formula, space group, case, theory, strain energy Es [meV atom⁻¹], uniaxial normal stress (compression negative) [GPa]
AsGa2In2Sb3, No. 166, -0.75% strain applied along the [0001] axis, r²SCAN-L, 0.538, -0.334